Calculated properties

binary-encounter-Bethe (BEB) theory on G0W0 levels//ωB97X-D3(BJ) gives gaseous MgCl(NiPr2) (name: chloro(diisopropylamido)magnesium) (remark: not checked against measurements) a total electron-impact ionization cross section at 8 eV of 0.0348 Å², a total electron-impact ionization cross section at 10 eV of 0.447 Å², a total electron-impact ionization cross section at 12 eV of 1.20 Å², a total electron-impact ionization cross section at 15 eV of 4.13 Å², a total electron-impact ionization cross section at 20 eV of 10.2 Å² and a total electron-impact ionization cross section at 30 eV of 18.6 Å². binary-encounter-Bethe (BEB) theory on G0W0 levels//ωB97X-D3(BJ) gives gaseous SnH2(OMe2) (name: (dimethyl ether)dihydridotin) (remark: not checked against measurements) a total electron-impact ionization cross section at 8 eV of 0.0460 Å², a total electron-impact ionization cross section at 10 eV of 0.871 Å², a total electron-impact ionization cross section at 12 eV of 1.99 Å², a total electron-impact ionization cross section at 15 eV of 3.66 Å², a total electron-impact ionization cross section at 20 eV of 6.67 Å² and a total electron-impact ionization cross section at 30 eV of 10.6 Å². binary-encounter-Bethe (BEB) theory on G0W0 levels//ωB97X-D3(BJ) gives gaseous Ga(tBu)2 (name: bis(tert-butyl)gallium) (remark: not checked against measurements) a total electron-impact ionization cross section at 8 eV of 0.270 Å², a total electron-impact ionization cross section at 10 eV of 0.961 Å², a total electron-impact ionization cross section at 12 eV of 1.79 Å², a total electron-impact ionization cross section at 15 eV of 4.64 Å², a total electron-impact ionization cross section at 20 eV of 11.0 Å² and a total electron-impact ionization cross section at 30 eV of 19.9 Å². binary-encounter-Bethe (BEB) theory on G0W0 levels//ωB97X-D3(BJ) predicts that gaseous ReO(OMe) (name: methoxooxorhenium) (remark: not checked against measurements) has a total electron-impact ionization cross section at 8 eV of 0.0397 Å², a total electron-impact ionization cross section at 10 eV of 0.435 Å², a total electron-impact ionization cross section at 12 eV of 1.07 Å², a total electron-impact ionization cross section at 15 eV of 2.45 Å², a total electron-impact ionization cross section at 20 eV of 4.94 Å² and a total electron-impact ionization cross section at 30 eV of 8.41 Å².